Calculated properties

crystal	space group	method	result
Ba₂SiS₄	Pnma	r2SCAN+rVV10 and r2SCAN	frequency of the most intense Raman mode 422 cm^-1; percentage contribution of the strongest mode to the total integrated Raman intensity 30; differential Raman cross section per unit volume of the strongest line 350 ×10⁻⁹ per cm per sr; spectrally integrated Raman efficiency (all bands) 1100 ×10⁻⁹ per cm per sr; average ion-clamped dielectric constant 4.77
Cu2MnGaSe4	I-42m	r2SCAN	u_rms of Cu along c at 298 K 0.128 Å; Cu RMS displacement ⊥ c at 298 K 0.127 Å; u_rms of Mn along c at 298 K 0.123 Å; Mn RMS displacement ⊥ c at 298 K 0.114 Å; u_rms of Ga along c at 298 K 0.108 Å; Ga RMS displacement ⊥ c at 298 K 0.110 Å